Calculated properties

According to LAK ΔSCF on r2SCAN geometries, an O atom (neighbours Ga at 1.86 Å (which has 4 O), Ga at 1.89 Å (3 O), Zn at 2.11 Å (3 O), Zn at 2.11 Å (4 O); 3.13 Å from the defect) at an O vacancy holding one H (charge -1; as H on metal; the missing O was bonded to 3 In and 1 Ga; nearest metals Ga at 1.9 Å, In at 2.6 Å, In at 2.7 Å, In at 3.1 Å and Ga at 3.2 Å) in low-density amorphous structure of InGaZnO4 at 5.53 grams per cubic centimetre (remark: not checked against measurements; a learned potential made the glass; metals trap two of the electrons, and in HSE06 such forms are almost never as stable as charge +1; includes a lasting rearrangement of the glass; without the cell's charged background, about 0.2 eV higher per unit of positive charge) has a core-electron binding energy shift ΔCEBE of O 1s from the O mean in the defect-free film of 0.56 eV.